Computed values

Calculations on AuSbAs [P213] with r²SCAN yield a volume of 22.9 Å³ per atom. Calculations on the potassium sodium silver oxide KNa2AgO2 [#58] with r²SCAN yield a density of 3.47 g/cm³, an energy above competing phases of 8 meV/atom and a cohesive energy of 3.05 eV/atom. With HSEsol, we obtain for Al5As3S3 [#25] a formation energy of -0.85 eV per atom. Calculations on the (11-20) surface of NiAs-type IrSn [P63/mmc] with r²SCAN yield a work function of 4.71 eV. With r2SCAN+rVV10, harmonic, we obtain for the barium zinc fluoride BaZnF4 [#36] a lowest optical phonon at Γ (negative if imaginary) by r2SCAN of 58 cm⁻¹, a highest phonon at Γ without the LO shift by r2SCAN of 499 cm⁻¹, a lowest phonon among the waves that double the cell (negative if imaginary) by r2SCAN of 29 cm⁻¹, a most imaginary phonon (negative, or 0 if there is none) by r2SCAN of 0 cm⁻¹, a top of the phonon spectrum by r2SCAN of 514 cm⁻¹ and a mean phonon frequency by r2SCAN of 221 cm⁻¹. With r²SCAN, we obtain for ordered Ge0.125Si0.875 [#215] a share of the positive part of the expansion at 300 K that modes with a negative Grüneisen parameter cancel, by r2SCAN of 18 %, a mean linear thermal expansion at 300 K in the full quasi-harmonic approximation by r2SCAN of 3.4 10⁻⁶/K and a thermal pressure coefficient with every mode excited by r2SCAN of 1.15 MPa/K. With r²SCAN, we obtain for Fe3Zn intermetallic [#65] a formation energy of 0.00 eV per atom. Calculations on the aluminum boride AlB [#160] with r²SCAN yield a density of 2.83 g/cm³, an energy above competing phases of 97 meV/atom, a cohesive energy of 4.84 eV/atom and a states at Fermi level of 0.17 per eV per atom.